According to rev-vdW-DF2, the band of the Si-O stretch of OH bonded to Si (the higher in wavenumber of 2 such; one mode per cell) at the reacting site after the step Mg-O-H* + Hf(NMe2)4 → Mg-O-Hf(NMe2)3* + HNMe2 (earlier: MgCp2 binds at O-H and loses Cp as CpH, then H2O replaces the grafted group's Cp with OH, releasing CpH) on SiO2(101) (α-cristobalite, 4.9 single silanols/nm²) (A_cell = 1.6 nm²) (remark: not checked against measurements; the product may have lower forms) has an IIR per cell (E ⊥ surface) of 75 km/mol.